A 2D sheet of Bi3Sb3Se2STe6 (uniaxial strain of +1.5% in the sheet plane, transverse to the shortest primitive vector) was studied in GGA-PBE, where its mean distance to the nearest neighbour equals 2.959 Å, its height between the outermost atoms equals 7.343 Å, its shortest distance from S to its first shell of neighbours equals 2.668 Å, its longest distance from S to its first shell of neighbours equals 2.750 Å and its transverse strain in the plane equals -0.484 %.